DFT results

We ran r2SCAN on hexagonal IrLa5Pb3 (#193) (remark: the crystal is unstable) and found that its energy cost of separating out lanthanum as the elemental solid is 0.73 eV per La atom.